First-principles data

When one Br atom captured by the Ta monovacancy in Ta2N in P-31m, No. 162 (Br with 7 Ta and 4 N neighbors, incl. Ta vacancy formation, μ_Br from HBr with H2 as product, μ_Ta from pure Ta) is calculated with RPBE on rescaled r2SCAN geometries (remark: not checked against measurements), the E_sol (no ZPE) is 4.93 eV and the heat of solution with the ZPE correction calculated in r2SCAN is 4.94 eV.

When hydrolysis of the Si–O bond in the SiO2 cluster model Si(OSiH3)F2-OSiH3 by H2O in aqueous solution (associative path, 1 extra explicit water, pure water) is calculated with DLPNO-CCSD(T)/CBS//B3LYP-D4 plus ωB97M-V/SMD solvation (remark: this method missed its lab check), the Gibbs free energy of activation ΔG‡ at 25 °C for the greatest climb from the reactants or any previously reached minimum is 84.6 kJ/mol and the decadic logarithm of the Eyring–Polanyi rate per bond in s⁻¹ at 25 °C in neat water is -2.0.

We ran r2SCAN with HSE06 band edges on a Zr atom occupying a Ga lattice site in Ga7AlAs8 in F-43m, No. 216 (ordered alloy, 24g site, 4 As nearest neighbours at a mean 2.46 Å, under the growth conditions most favourable to the defect, Δμ_Zr = -2.46 eV, Δμ_Ga = -0.69 eV) (remark: not checked against measurements) and found that its formation energy (charge +1, Fermi level at VBM) is 1.51 eV, its formation energy (charge 0, Fermi level at VBM) is 2.61 eV, its formation energy (charge -1, Fermi level at VBM) is 4.29 eV and its energy of defect formation with the Fermi level at the gap centre is 2.25 eV.

When Ar randomly substituted for Rh in Rh in Fm-3m, No. 225 (5.8 defects per 100 lattice sites) is calculated with DFT-PBEsol, the ρ_calc is 11.9 g/cm3 and the relative volume difference from the pristine crystal with the same number of sites (uncertain by 0.5 percentage points or more) is 3.0 %.

We ran HSE06 on r2SCAN geometries on an In atom (neighbours O at 2.06, 2.08, 2.09, 2.20 and 2.29 Å; nearest metal In at 3.00 Å; 2.47 Å from the defect) at an O vacancy (charge +2; the missing O was bonded to 4 In; nearest metals In at 2.5 Å, In at 2.5 Å, In at 2.5 Å, In at 2.7 Å and In at 3.5 Å) in a-In2O3 (remark: such values missed their lab check, which had only other elements; a learned potential made the glass) and found that its C_Q (e²qQ/h) of ¹¹⁵In is 324 MHz and its ηQ is 0.15.

When a free-standing θ-Al2O3(001) slab (C2/m) with 6 cation layers (indexing cell 11.8 × 2.9 × 5.6 Å, surface cell 2×1, NH3 coverage per face: 1 per 34 Å²) is calculated with one-shot HSE06 on r2SCAN+rVV10 orbitals and geometries (remark: not checked against measurements; sensitive to the arrangement of H), the ionization potential change ΔI compared with the bare slab (bulk valence band top to vacuum level, both faces averaged) is -3.10 eV.

When the Ni_Sc substitution at the CSL Σ3 (112)[1-10] symmetric tilt boundary in Al3Sc with the L1_2 structure (1.64 nm² per solute atom) is calculated with DFT (r2SCAN) (remark: not checked against measurements; the host has moments that may be an artifact; the cut leaves faces that lie above the crystal's plain ones), the solute-induced change in the work of separation per solute atom in the Rice-Wang model, lowest-energy site on either fracture surface (negative = embrittling) is -1.00 eV, the ΔW_sep (solute at its lowest-energy fracture-surface site) is -0.10 J/m2 and the energy to transfer the solute from a substitutional site in bulk Al3Sc to its most stable site on either fracture surface is -2.12 eV.

We ran HSE06-D3(BJ)//r2SCAN+rVV10 on the ligand transfer F* + SnCl4 → Cl* + SnFCl3, which hands Cl to the added Zr atom (originally bonded to 6 F) on β-ZrF4(100) with one added ZrF4 unit (periodic surface cell, 1.54 nm² in area) (remark: r2SCAN+rVV10 missed its lab check on barriers; a higher saddle may lie on the way; the saddle may be that of another motion) and found that its E(TS) − E(adsorbed state) is 0.16 eV, its relative energy of the transition state, with the separated reactants as zero is -0.48 eV, its activation energy of the reverse reaction, measured from the adsorbed products is 0.04 eV and its overall barrier including desorption (largest rise from any state to a later one) is 1.28 eV.